Within GGA-PBEsol, a P_O center in LiH2OCl (Pmma) (1 in 8) is found to have a total spin moment per cell of 1 μB and a largest single-site spin moment (m_max) of 0.124 μB.

Within N12, Zn substituting for Ge in HfGeO4 (I41/a) (1 in 4) is found to have a total spin moment per cell of 2 μB and a largest single-site spin moment (m_max) of 0.288 μB.

A neutral v_Na center (site 2 of 3) in Na3VBr6 (C2) (30-atom cell) was studied in HLE17, where its total spin moment per cell equals 5 μB and its largest single-site spin moment (m_max) equals 1.956 μB.

Within GGA-PBEsol, Mn substituting for W (next to 6 Mo and 2 W) in W5Mo7 (C2/m) (1 in 15) (remark: doubtful) is found to have a total spin moment per cell of 2.012 μB.

Within GGA-PBEsol, Mo substituting for Bi in BaLaNiBiO6 (Cm) (1 in 4) is found to have a total spin moment per cell of 3 μB and a largest single-site spin moment (m_max) of 0.829 μB.

An Al_Sn center in tetragonal perovskite SnTiO3 (P4mm) (10% Al) was studied in rVV10 (remark: doubtful), where its total spin moment per cell equals 0.108 μB and its largest single-site spin moment (m_max) equals 0.010 μB.

Within TASK, a Ta_Hf center in BaHfN2 (P4/nmm) (1 in 8) (remark: doubtful) is found to have a total spin moment per cell of 0.185 μB and a largest single-site spin moment (m_max) of 0.083 μB.

Within BLYP, a neutral N vacancy in MgLaNO (Pmc21) (32-atom cell) is found to have a total spin moment per cell of 0.999 μB and a largest single-site spin moment (m_max) of 0.067 μB.